First-principles data

Formula  Symmetry  System  Method  Remark  E_form [eV]
AgAuS2  P21/c  neutral Ag vacancy, 32-atom cell, from the pure elements  MACE-MPA-0+D3(BJ) (machine-learned potential)  -  0.90
La2Ir4SbAs3  P-4m2  V_Ir^{×} (site 2 of 3), 30-atom supercell, elemental reference states  HSE  doubtful: it includes the strain energy of another functional's geometry  0.84
In3AlP2Sb2  Amm2  P_Sb^{×} (next to 2 Al and 2 In), 32-atom supercell, elemental reference states  r²SCAN  -  -0.26
GaB2As2Sb  Cm  V_As^{×}, 30-atom supercell, elemental reference states  DFT-LDA  doubtful: it includes the strain energy of another functional's geometry  0.75